A V_B center in monoclinic lithium orthoborate (Li₃BO₃) (P2₁/c) was studied in r2SCAN with HSE06 band edges, where its (1−/2−) charge transition level above the VBM equals 3.62 eV, its (1−/2−) charge transition level below the CBM equals 3.65 eV, its (2−/3−) charge transition level above the VBM equals 4.00 eV and its (2−/3−) charge transition level below the CBM equals 3.27 eV. A F_Cl center in orthorhombic C₁₃H₁₁ClCuN₃ (Cmc2₁) (in equilibrium with the phases into which the crystal would decompose) was studied in r2SCAN+rVV10 with HSE06 band edges, where its charge-state 0 formation energy (EF at the VB maximum) equals 0.41 eV. A (0001)-oriented surface of hexagonal InTaS₂ (P6̄m2) (outermost layer a half layer of In, subsurface S) was studied in r²SCAN, where its workfunction equals 3.6 eV. Within r²SCAN, the (100) surface of Au4SnSb3 (Pm-3m) (ending in Au2SnSb over Au2Sb2) is found to have a workfunction of 4.5 eV. A (010)-oriented surface of orthorhombic MgNi₂O₃ (Immm) (outermost layer MgNi₂O₃, subsurface MgNi₂O₃) was studied in r2SCAN+U, where its outward relaxation of surface O atoms relative to the slab center equals 0.00 Å, its outward relaxation of surface Ni atoms relative to the slab center equals -0.03 Å and its outward relaxation of surface Mg atoms relative to the slab center equals -0.06 Å. A (112̄)-oriented surface of triclinic YSc₃(BO₃)₄ (P1̄) (outermost layer 4 O, subsurface YSc₃B₄O₄, from the bulk band edges) was studied in r²SCAN, where its EA equals 2.5 eV. Within HSE06, B on C's site next to S on C's site in C (Fd-3m) (remark: shallow levels aren't counted) is found to have a highest stable q of 1 e and a q_min (most negative stable charge) of -1 e. Within r2SCAN+rVV10, a random alloy of Bi1.867Ga0.133Te3 (R-3m) is found to have a mixing energy per atom (ΔE_mix) of 5.0 meV/atom, a regular solution parameter Ω of 0.200 eV per shared site, a ρ of 7.46 g cm⁻³ and a V/V_Vegard − 1 of 1.2 %. Within r2SCAN with HSE06 band edges, F on O's site in Sr2AlNbO6 (Fm-3m) (remark: further charges may be stable) is found to have a number of unpaired electrons (q = +1) of 0.00 and a number of unpaired electrons (q = 0) of 1. A Nᵢ center in wurtzite gallium nitride (P6₃mc) was studied in r2SCAN with HSE06 band edges, where its zero-phonon line for hole capture in charge state 0 equals 2.00 eV, its lattice reorganization energy λ (h⁺ capture, initial q = 0) equals 1.02 eV, its avg. phonon energy (h⁺ capture at q = 0) equals 84 meV, its classical barrier for nonradiative hole capture in charge state 0 equals 0.24 eV, its peak emission energy Eem for hole capture at charge 0 (if radiative) equals 0.98 eV and its emission linewidth at 300 K for hole capture by the 0 charge state equals 0.71 eV. A (001)-oriented surface of orthorhombic Sc₃Ni₄Ge₄ (Immm) (outermost layer Sc, subsurface 2 Ni) was studied in r²SCAN, where its workfunction equals 3.3 eV. Within HSE06, interstitial Ag in rhombohedral AgBiSe2 (R-3m) is found to have a (1+/0) charge transition level above the VBM of 0.72 eV and a (1+/0) charge transition level below the CBM of 0.00 eV.